Computed values

## SiH<sub>2</sub>I<sub>2</sub>(ads) → SiH<sub>2</sub>I(ads) + I(ads) on CoSi<sub>2</sub>(111) (Si termination, Co precoverage 5.4 nm⁻²), 1.12 nm² surface supercell
r²SCAN+rVV10//rev-vdW-DF2 results
remark: the same calculation in rev-vdW-DF2 missed its lab check on clean surfaces' barriers; may include the slab's own magnetism; an adsorbed state may be short-lived; it may split as it lands; the saddle has no imaginary mode on a rigid slab; the barrier may be too low, as DFT didn't follow the whole path; an earlier saddle may be higher
activation energy from the adsorbed reactant: 0.42 eV

## wurtzite AlN with P on 4.17% of the anion sites, stress-free, Al48P2N46 cell, uniform polarization reversal through the layered hexagonal structure
r²SCAN+rVV10 results
anion switching displacement relative to the cations (mean): 1.182 Å
path-averaged effective charge of an anion: -2.95 e

## fluorinated wurtzite ZnO(10-10), with 11.9 F per nm², Cl atom (bonded to 2 Zn of the surface) of reacted SiCl4 (split into Cl3Si (on O) and Cl (on Zn)), coverage 0.75 per nm²
r²SCAN+rVV10 results
remark: the surface is metastable, as it has a lower form; other products may be lower
shortest adsorbate–surface Cl–Zn distance: 2.27 Å
max. Cl-Zn bond length (adsorbate-substrate): 2.30 Å
vertical distance above the highest heavy atom of the adsorbate-free surface: 0.2 Å

## amorphous silicon oxycarbide with 9% C and no H (modelled as Si42C10O64), reaction Si-C + CH3OH → Si-OCH3 + H-C of one molecule with one Si-C bond, at one 2.05 Å bond picked for a low transition state, with the attacked Si bonded to 2 O and 2 C, and the leaving C to 4 Si at angles of 100°, 101° and 113° to the bond
rev-vdW-DF2 on r²SCAN+rVV10 geometries results
remark: the same calculation in r2SCAN+rVV10 missed its lab check on reaction energies; the glass is a bond-switching model
Δ<sub>r</sub>E relative to the infinitely separated molecule and glass, negative if exoergic: -0.76 eV

## amorphous In-Ga-Zn oxide (In:Ga:Zn = 3:2:1), H atom (of a hydroxyl; nearest O at 0.969 and 2.55 Å; its O has Ga at 2.04 Å (which has 5 O), In at 2.23 Å (6 O), In at 2.32 Å (6 O)) at interstitial H (charge -1; as a hydroxyl; nearest metals Ga at 2.5 Å, In at 2.7 Å, In at 2.9 Å, In at 2.9 Å and In at 3.0 Å)
LAK on r²SCAN geometries results
remark: such values missed their lab check, which had only other elements; a learned potential made the glass; it may ionize in a larger cell; metals trap two of the electrons, and in HSE06 such forms are almost never as stable as charge +1; includes a lasting rearrangement of the glass
²H QCC (C_Q): 0.293 MHz
η (EFG): 0.05

## dissociation of adsorbed TaI into adsorbed Ta and I on the Al-terminated Al<sub>3</sub>Ta(110) surface precovered with 9.3 C per nm², 1.4 nm² surface supercell
harmonic transition-state theory on rev-vdW-DF2 results
remark: this method missed its lab check on clean surfaces' barriers; the surface itself rearranges; the layer rearranges into a lower form than its reference; the layer has a lower arrangement that the search missed; counts from the reactant's rearranged layer; the search may have missed a lower arrangement of the layer; may include a further rebuilding of the surface
lg(k<sub>fwd</sub>/s⁻¹) at 200 °C: 6.2
lg(k<sub>fwd</sub>/s⁻¹) at 300 °C: 7.3
lg(k<sub>fwd</sub>/s⁻¹) at 400 °C: 8.1

## amorphous In-Ga-Zn oxide (In:Ga:Zn = 3:1:1), O atom (bonded to 2 In and 1 Ga at 1.86 to 2.08 Å), defect-free, quenched sample 7
r²SCAN with semicore states results
remark: such values missed their lab check; a learned potential made the glass
¹⁷O NMR quadrupolar coupling parameter C_Q: 6.23 MHz

## monoclinic Ga<sub>2</sub>O<sub>3</sub>, N<sub>O</sub>-Li<sub>i</sub>, charge +1, spin 1/2, on the O site with 3 Ga at a mean 1.87 Å, about C1 symmetry, nucleus: N with 3 Ga at 1.89 to 1.95 Å, part of the defect and with the most spin
PBEsol on HSE06 geometries results
isotropic part of the nitrogen-14 hyperfine tensor: 26.2 MHz
¹⁴N anisotropic hyperfine constant b (A∥ = a + 2b): 37.5 MHz
¹⁴N quadrupole coupling constant e²qQ/h: 3.51 MHz
∫(ρ↑ − ρ↓) dV over the atom's Voronoi cell: 0.803 electrons

## near-interface H interstitial in HfSiO<sub>4</sub>/Si(001), 4.1 Å into the amorphous HfSiO4 from interface 2, the lower (001) face of Si against HfSiO4, bonded to 1 O at charge +1, bonded to 1 Hf + 1 Si at charge -1
hybrid DFT (HSE06) results
remark: one site in one model; one charge is only metastable; includes a wider rearrangement of the stack; this method missed its lab check
+1/-1 CTL with respect to the VBM of Si: 1.17 eV
thermodynamic transition level (+1/-1), energy below the conduction band minimum of Si: -0.04 eV
+1/-1 trap level above the valence band edge of amorphous HfSiO<sub>4</sub>: 4.40 eV
(+1/-1) charge transition level below the CBM of amorphous HfSiO<sub>4</sub>: 1.50 eV

## wurtzite AlN [P6<sub>3</sub>mc], Sb<sub>N</sub>, total magnetic moment 0 μB for q = 0 and 1 μB for q = -1
DD-r²SCAN results
generalised configuration coordinate offset ΔQ between the 0 and -1 charge states: 2.31 amu^½ Å
max. atomic displacement, 0/-1: 0.19 Å

## reaction of WO<sub>2</sub>Cl<sub>2</sub> with PH<sub>3</sub> to form WO<sub>2</sub>(PH<sub>2</sub>)Cl and HCl in the gas phase
transition-state theory with Eckart tunneling on PW6B95-D3(BJ)//ωB97X-D3(BJ) results
remark: the same calculation in ωB97M-V missed its lab check on rates
log₁₀ of the rate coefficient in cm³ molecule⁻¹ s⁻¹ at 100 °C in the high-pressure limit: -29.8
log₁₀ of the rate coefficient in cm³ molecule⁻¹ s⁻¹ at 200 °C in the high-pressure limit: -26.3
log₁₀ of the rate coefficient in cm³ molecule⁻¹ s⁻¹ at 300 °C in the high-pressure limit: -24.0
log₁₀ of the rate coefficient in cm³ molecule⁻¹ s⁻¹ at 400 °C in the high-pressure limit: -22.3

## Ga<sub>7</sub>AlAs<sub>8</sub> [F-43m], Au<sub>Ga</sub>, ordered compound, not a random alloy, Wyckoff site 4a, 4 × As at d<sub>avg</sub> = 2.46 Å
DFT (r2SCAN) results
remark: this charge state isn't settled
net atomic charge of Au from Bader analysis, defect charge state 0: -0.24 e

## CH<sub>3</sub>OH adsorbed on the (0001) face of ruthenium already covered with 1.3 cyclopentadienyl ligands per square nanometer, 1.59 nm² surface supercell
r²SCAN+rVV10//rev-vdW-DF2 results
remark: the same calculation in rev-vdW-DF2 missed its lab check on clean surfaces
E<sub>ad</sub> (negative = bound): -0.83 eV

## OH-terminated a-InGaZnO<sub>4</sub>, reconstructed, with 5.2 Br/nm² substituted for OH, recoil ejection of GaBr from the surface, kick along the outward normal to the group GaBr as a whole with ligands that it shared with its neighbours, which has 4 Ga-O and 1 Br-In bonds to the surface and whose Ga lies 2.33 Å below the highest atom, 1.16 nm² cell at 0 K, one trajectory after a recoil of 16.91 eV, the departing fragment being the kicked atoms with any ligands that hung on them, less any that have broken away
r²SCAN molecular dynamics results
remark: a learned potential made the glass
F<sub>restore</sub> on the departing fragment, t = 98.8 fs: 3.02 eV/Å
F<sub>restore</sub> on the departing fragment, t = 119.8 fs: 1.73 eV/Å
F<sub>restore</sub> on the departing fragment, t = 143.8 fs: 1.92 eV/Å
F<sub>restore</sub> on the departing fragment, t = 170.14 fs: 2.77 eV/Å
F<sub>restore</sub> on the departing fragment, t = 206.33 fs: -1.50 eV/Å
F<sub>restore</sub> on the departing fragment, t = 258.88 fs: -3.11 eV/Å

## W [Pm-3n], Ir<sub>i</sub>
RPBE on r²SCAN geometries results
remark: not checked against measurements
Ir defect formation energy (reference: elemental bulk Ir): 6.51 eV

## surface reaction CH<sub>2</sub>OH* → HCHO* + H* over η2-CuAl(001) (Al/Cu termination, b < c < a setting)
harmonic transition-state theory on optB88-vdW//rev-vdW-DF2 results
remark: the same calculation in rev-vdW-DF2 missed its lab check on barriers
lg(k<sub>fwd</sub>/s⁻¹) at 200 °C: 8.7
lg(k<sub>fwd</sub>/s⁻¹) at 300 °C: 9.4
lg(k<sub>fwd</sub>/s⁻¹) at 400 °C: 10.0
lg(k<sub>rev</sub>/s⁻¹) at 300 °C, site-normalised, unit coverages: 3.2

## hydroxylated bixbyite In<sub>2</sub>O<sub>3</sub>(111) surface with 3.4 bridging OH groups per nm², C atom (in C12H33HfN4; bonded to 2 H, N and C; C-N 1.46 Å, C-C 1.52 Å; one of 2 alike) of reacted Hf(NEtMe)4 (turned into C12H33HfN4 (with H from the slab, on O)), surface concentration Γ = 0.56 nm⁻²
PBEsol ΔSCF on r²SCAN+rVV10 geometries results
remark: not checked against measurements; other products may be lower
XPS chemical shift of C 1s vs. C bonded to 2 H, N and C in Hf(NEtMe)4(g): -0.88 eV

## amorphous Ga-Zn oxide (Ga:Zn = 1:2), O atom (bonded to 3 Ga at 1.86 to 1.91 Å), defect-free, quenched sample 4
LAK on r²SCAN geometries results
remark: such values missed their lab check; a learned potential made the glass
¹⁷O NMR quadrupolar coupling parameter C_Q: 5.66 MHz

## adsorbate-free Ti (0001) facet, surface Ti atom (bonded to 9 Ti, and to S of the adsorbate; 0.1 Å below the adsorbate-free surface's top heavy atom) beside reacted EtSH (split into C2H5S (on Ti) and H (on Ti)), surface concentration Γ = 0.84 nm⁻²
r²SCAN ΔSCF on r²SCAN+rVV10 geometries results
remark: its lab check passed, but had no case like this; other products may be lower
Ti 2p3/2 BE (vs. E<sub>F</sub>, one-point calibration to experiment): 453.49 eV
Ti 2p3/2 chemical shift referenced to the substrate's own Ti 2p3/2 line: -0.23 eV
initial-state contribution to the Ti 2p3/2 core-level shift relative to the substrate peak: -0.17 eV
core-hole screening contribution to the Ti 2p3/2 BE shift relative to the substrate signal: -0.06 eV

## near-interface Ga vacancy with added H in an amorphous HfO<sub>2</sub>/amorphous InGaZnO<sub>4</sub> stack, z = 1.0 Å into amorphous InGaZnO<sub>4</sub>, with z = 0 at interface 1
DFT (r2SCAN) results
remark: one site in one model; includes a wider rearrangement of the stack; the defect moves or rebonds away from this site; not checked against measurements
binding energy of H relative to interstitial H at 5.8 Å into the amorphous InGaZnO<sub>4</sub>, positive for bound, E<sub>F</sub> at the a-InGaZnO<sub>4</sub> CBM: 0.72 eV

## amorphous Ga-Zn-O with Ga:Zn = 5:1, Ga atom (bonded to 4 O; 2.53 Å from the defect) at interstitial H (charge +1; as a hydroxyl; nearest metals Ga at 2.4 Å, Ga at 2.4 Å, Ga at 2.4 Å, Ga at 2.5 Å and Ga at 2.9 Å)
DFT (r2SCAN) results
remark: such values missed their lab check; a learned potential made the glass
⁷¹Ga quadrupole coupling constant (C_Q): -8.3 MHz
η (EFG): 0.59

## Si<sub>0.5</sub>Ge<sub>0.5</sub>(100)-(2×1):Cl (one Cl per dimer atom), etch step (*Si)GeCl3 → *SiCl + GeCl2(g) (GeCl2 leaving; once the site has reacted with 2 HCl), before its 2.15 and 2.43 Å bonds break, the reacting Ge has bonded neighbors Cl at 2.15, 2.15, 2.15 Å and Si at 2.43 Å, simulation cell area 1.22 nm²
r²SCAN+rVV10 results
remark: includes the strain of a crowded layer; one random arrangement of the alloy; so low a frequency is only rough
lower bound on the imaginary frequency of the transition state: 41 1/cm

## Zn<sub>0.67</sub>Mg<sub>0.33</sub>O, layered hexagonal, buckling suppressed by constraint, Al dopant on 8.33% and compensating V<sub>cation</sub> on 4.17% of cation sites, zero stress, one Zn<sub>26</sub>Mg<sub>16</sub>Al<sub>4</sub>O<sub>48</sub> special quasirandom structure (SQS)
r²SCAN+rVV10 results
Zn effective coordination number: 4.6
average first-shell bond length of Zn: 2.031 Å
Mg effective coordination number: 4.6
average first-shell bond length of Mg: 2.015 Å
Al effective coordination number: 4.4
average first-shell bond length of Al: 1.843 Å

## Si [P6<sub>3</sub>/mmc], V substituting for Si at the I3-type (T2) stacking fault on the (0001) plane, q = +1
DFT (r2SCAN) results
remark: the charge may not stay on the guest; the cell has no gap, so the charge may not stay on the guest
vanadium Bader net charge at the nearest site to the fault plane: 0.92 e
distance between vanadium and its closest atom, for V on the site nearest the fault plane: 2.426 Å
Bader charge on V in the bulk-like region far from the fault: 0.93 e
shortest bond length of V in the bulk-like region away from the fault: 2.431 Å